According to r²SCAN, a Si vacancy near the SiO₂/4H-SiC interface, with SiO₂ on both polar faces (0.7 Å into the 4H-SiC from interface 1, the Si face, (0001), of 4H-SiC against SiO2, at a site bonded to 3 C + 1 O) (remark: one site in one model; a metastable level in HSE06; the defect moves or rebonds away from this site; includes a wider rearrangement of the stack; its rebonding leaves an atom further out short of a bond; a broken-symmetry spin state; the same calculation in HSE06 missed its lab check) has a 0/-1 trap level above the valence band edge of 4H-SiC of 1.61 eV.